| formula | system | functional | remark | net Bader charge on the adsorbate [e] | work function change on adsorption [eV] |
|---|---|---|---|---|---|
| CF3COOH on TiN(111) with θ(O) = 1 ML in the next N lattice positions and θ(H) = 1/3 ML on top of the O | not dissociated, surface concentration 1.08E14 cm-2 | r2SCAN+rVV10 | an idealized termination | -0.06 | 0.81 |